First-principles data

1. β-Si3N4(0001) with 6.0 NH2/nm² and 6.0 NH/nm², band of the symmetric Si-N stretch of NH bonded to two Si (mixed with the symmetric Si-O stretch of O bonded to C and Si; one mode per cell) at the reacting site after the step N-H* + SiPh(OMe)3 → N-SiPh(OMe)2* + MeOH, lateral cell size 1.5 nm²: r2SCAN+rVV10 (remark: not checked against measurements; the product may have lower forms) out-of-plane IR intensity per cell 0.0 km/mol
2. H–Si(100)(2×1) with one Si–H bond per dimer atom, band of the bend of BH bonded to B and Si (mixed with the torsion of BH2 bonded to B; wag of BH2 bonded to B; the lower in wavenumber of 2 such; one mode per cell) at the reacting site after the step Si-H* + B2H6 → Si-B2H5* + H2, lateral cell size 1.2 nm²: DFT-PBEsol (remark: not checked against measurements; the product may have lower forms; rough, from few k-points) infrared band strength per cell, summed over the two in-plane axes 0.4 km/mol
3. InGaZnO4 (amorphous, surface OH: 6.9 nm⁻²), band of the Mo-O stretch of O bonded to Mo (the higher in wavenumber of 2 such; one mode per cell) at the reacting site after the step O-H* + O-MoO2Cl* → (O)2MoO2* + HCl (earlier: MoO2Cl2 binds at O-H and loses Cl as HCl), lateral cell size 1.2 nm²: DFT-PBEsol (remark: not checked against measurements; one small patch, and a learned potential made the glass; the product may have lower forms) out-of-plane IR intensity per cell 73 km/mol
4. α-cristobalite SiO2(101) with 4.9 single silanols per nm², band of the bend of OH bonded to Si (mixed with the Si-O stretch of OH bonded to Si; motion of the slab's own bonds; the higher in wavenumber of 2 such; one mode per cell) at the reacting site after the step O-HfCl3* + iPrOH → O-HfCl2(OiPr)* + HCl (earlier: HfCl4 binds at O-H and loses Cl as HCl), 1.6 nm² cell: rev-vdW-DF2 (remark: not checked against measurements; the product may have lower forms) out-of-plane IR intensity per cell 0.0 km/mol